Computed values

formula  space group  case  method  remark  result
(11-20)-oriented trigonal Co-Ag-Cu compound CoAg$_3$Cu$_2$ surface  P3m1, #156  film 8.2 angstroms in thickness  DFT-r2SCAN  -  DOS near E$_F$ (about ±0.2 eV) 0.395 states/eV per atom; spin polarization around the Fermi energy -13.84 %; maximum atom-resolved spin moment 2.046 μ_B
orthorhombic magnesium manganese nitride (Mg$_3$MnN$_3$)  Cmcm, #63  neutral Mn vacancy, periodic cell with 28 atoms  PBE0  doubtful  theoretical largest E$_g$ near the Fermi energy 2.293 eV
Gd2S3-type Sc2O3  Pnma  (100) surface, 5.6 Å film  r2SCAN+rVV10  -  ionization potential 7.1 eV
tetragonal Ta$_8$BP$_3$  P422, #89  -  PET-MAD-S 1.6 (machine-learned potential)  -  Hill-averaged shear modulus G$_H$ 131.0 GPa; E$_{Hill}$ 327.7 GPa; highest zone-center phonon frequency of the computed cell 502.2 1/cm; mixing energy relative to Ta$_2$B and Ta$_2$P in the I4/mcm structure -32.92 meV atom⁻¹; ν$_H$ 0.251; polycrystalline longitudinal sound velocity 5.212 km/s
tetragonal calcium cobalt manganese germanide (CaCoMnGe$_2$)  I-4m2, #119  (100) surface plane, film 5.9 angstroms in thickness  DFT (LDA)  doubtful  spin polarization around the Fermi energy -21.95 %
(110)-oriented tetragonal Fe-Co compound Fe$_3$Co$_2$ surface  P4/mmm, #123  film 5.9 angstroms in thickness  DFT-HSE06  -  DOS near E$_F$ (about ±0.2 eV) 0.280 states/eV per atom; spin polarization around the Fermi energy 1.76 %; maximum atom-resolved spin moment 3.362 μ_B
Ba4Cu8Te5Se3  Pm  -  DFT-r2SCAN  -  CBM effective mass 0.49 m_0
tetragonal barium hafnium oxide (Ba$_4$Hf$_3$O$_{10}$)  I4/mmm, #139  -  DFT-HSE06  -  a 4.156 Å; lattice parameter c 30.04 Å
IrPd3Ni4Si8  Cm  neutral C interstitial, 32-atom cell, from the pure elements  MS1  doubtful: it includes the strain energy of another functional's geometry  defect formation enthalpy ΔH$_f$ 2.6 eV
tetragonal Mn-Fe-Pd-Ni compound MnFePd$_3$Ni$_3$  P4mm, #99  substitutional Ag on the Mn site, 1/4 substitution  DFT-r2SCAN  -  DOS near E$_F$ (about ±0.4 eV) 0.601 states/eV per atom; spin polarization around the Fermi energy -49.91 %; M$_{tot}$ per cell 36.22 μ_B; maximum atom-resolved spin moment 3.956 μ_B
rhombohedral thallium indium titanium chloride (Tl$_2$InTiCl$_6$)  R-3, #148  substitutional I on the Cl site, 1/18 substitution  DFT-r2SCAN  -  theoretical largest E$_g$ near the Fermi energy 1.017 eV; theoretical E$_{gap}$ (HOMO-LUMO) 0.704 eV
triclinic Pt-Ni compound Pt$_7$Ni$_4$  P-1, #2  -  SevenNet-0 (machine-learned potential)  -  incompressibility 238 GPa
cubic Ta-Sn compound Ta$_3$Sn  Pm-3n, #223  -  SCAN+rVV10  -  DOS near E$_F$ (about ±0.4 eV) 0.930 states/eV per atom
(110)-oriented tetragonal ZnCN$_2$ surface  I-42d, #122  film 6.2 angstroms in thickness  r2SCAN+D3(BJ)  -  surface formation energy 0.5 J/m²
(110)-oriented tetragonal Mg-La-Zn compound MgLa$_2$Zn surface  P4/mmm, #123  film 8.0 angstroms in thickness  r2SCAN+SOC  doubtful  DOS near E$_F$ (about ±0.2 eV) 0.960 states/eV per atom
tetragonal barium strontium hafnium oxide (Ba$_2$SrHf$_2$O$_7$)  I4/mmm, #139  neutral Sr antisite on the Hf site, periodic cell with 24 atoms  BEEF-vdW  doubtful: the moment doesn't fit the electron count, so bands are partly filled on this k-mesh  M$_{tot}$ per cell 1.672 μ_B; maximum atom-resolved spin moment 0.290 μ_B
tetragonal Sc-Pd-Au-Ag compound ScPdAuAg  I-4m2, #119  neutral Au antisite on the Sc site, periodic cell with 32 atoms  HSEsol  -  DOS near E$_F$ (about ±0.4 eV) 0.338 states/eV per atom
tetragonal zinc nickel selenide (ZnNi$_2$Se$_4$)  I4$_1$/amd, #141  neutral Zn self-interstitial, periodic cell with 28 atoms  DFT (LDA)  doubtful: a label or description may not fit the structure that was computed  DOS near E$_F$ (about ±0.4 eV) 0.627 states/eV per atom
CsGeBiBr6  P312  -  DFT-HSE06  -  theoretical bandgap 3.5 eV
LuAlO3  Pnma  (001) surface, 7.6 Å film  DFT-PBEsol  -  theoretical bandgap 3.3 eV
CsKNaP  P-3m1  (10-10) surface, 4.5 Å film  DFT-r2SCAN  -  E$_{vac}$ − E$_{CBM}$ 1.4 eV
(10-10)-oriented hexagonal Y-Ag-Sn compound YAgSn surface  P6$_3$mc, #186  film 16.2 angstroms in thickness  r2SCAN-L  doubtful: it includes the strain energy of another functional's geometry  surface formation energy 1.2 J/m²
Sr2CaAu  Pnma  (010) surface, 20.6 Å film  DFT-HSE06  -  work function Φ 2.6 eV
MgGa6Al  P4/mmm  Sn substituting for Ga (next to 8 Ga and 4 Mg), 4.17% Sn  DFT-PBEsol  -  DOS near E$_F$ (about ±0.4 eV) 0.373 states/eV per atom